Calculated properties

| formula | system | functional | remark | electric quadrupole coupling constant C_Q of the O-17 nucleus [MHz] | EFG asymmetry parameter η |
|---|---|---|---|---|---|
| amorphous InGaZnO4 (cooled at 270 K/ps) | O atom (bonded to 3 In; 2.96 Å from the defect) at interstitial H (charge -1; as a hydroxyl; nearest metals In at 2.6 Å, In at 2.7 Å, Ga at 2.8 Å, In at 2.8 Å and In at 3.0 Å) | r2SCAN | such values missed their lab check; a learned potential made the glass; metals trap two of the electrons, and in HSE06 such forms are almost never as stable as charge +1; includes a lasting rearrangement of the glass | 5.27 | 0.24 |